Simulation summary

Q: What does GGA-PBEsol give for Rh3In (I4/mmm)?
A: The product of resistivity and electron mean free path in the ab plane is 21.41 10⁻¹⁶ Ω m² and the ρλ along the c-axis is 22.40 10⁻¹⁶ Ω m².

Task: estimate the GGA-PBEsol result for WIr2Ga (P4/mmm) (with the lattice vectors of TaIr2Ga).
Answer: product of resistivity and electron mean free path in the ab plane 13.08 10⁻¹⁶ Ω m² and ρλ along the c-axis 13.17 10⁻¹⁶ Ω m²

Task: estimate the GGA-PBEsol result for YAuNiGe2 (I-4m2).
Answer: product of resistivity and electron mean free path in the ab plane 16.43 10⁻¹⁶ Ω m², ρλ along the c-axis 9.408 10⁻¹⁶ Ω m², Poisson's ratio (Voigt–Reuss–Hill average) 0.353, isotropic aggregate V_P 4.315 km/s, polycrystalline shear wave velocity 2.058 km/s and Debye temperature from elastic wave velocities 265.9 K

Task: estimate the GGA-PBEsol result for Y2SiSe (P4/mmm) (with the lattice vectors of Sc2SiSe).
Answer: product of resistivity and electron mean free path in the ab plane 27.80 10⁻¹⁶ Ω m² and ρλ along the c-axis 24.61 10⁻¹⁶ Ω m²

Q: What does GGA-PBEsol give for Zr3HfCu2 (P4/mmm)?
A: The product of resistivity and electron mean free path in the ab plane is 11.33 10⁻¹⁶ Ω m², the ρλ along the c-axis is 23.05 10⁻¹⁶ Ω m², the Poisson's ratio (Voigt–Reuss–Hill average) is 0.356, the isotropic aggregate V_P is 4.405 km/s, the polycrystalline shear wave velocity is 2.081 km/s and the Debye temperature from elastic wave velocities is 263.9 K.

Task: estimate the GGA-PBEsol result for Sr2CaInN (P4/mmm).
Answer: product of resistivity and electron mean free path in the ab plane 23.77 10⁻¹⁶ Ω m², ρλ along the c-axis 15.13 10⁻¹⁶ Ω m², Poisson's ratio (Voigt–Reuss–Hill average) 0.230, isotropic aggregate V_P 4.406 km/s, polycrystalline shear wave velocity 2.610 km/s and Debye temperature from elastic wave velocities 287.8 K

Q: What does r²SCAN give for Y2AsTe (R3m) (on the lattice of Sc2AsTe)?
A: The product of resistivity and electron mean free path in the ab plane is 15.74 10⁻¹⁶ Ω m² and the ρλ along the c-axis is 76.60 10⁻¹⁶ Ω m².

Q: What does GGA-PBEsol give for SrIrPdGa2 (I-4m2)?
A: The product of resistivity and electron mean free path in the ab plane is 18.23 10⁻¹⁶ Ω m², the ρλ along the c-axis is 12.33 10⁻¹⁶ Ω m², the Poisson's ratio (Voigt–Reuss–Hill average) is 0.293, the isotropic aggregate V_P is 4.044 km/s, the polycrystalline shear wave velocity is 2.187 km/s and the Debye temperature from elastic wave velocities is 272.5 K.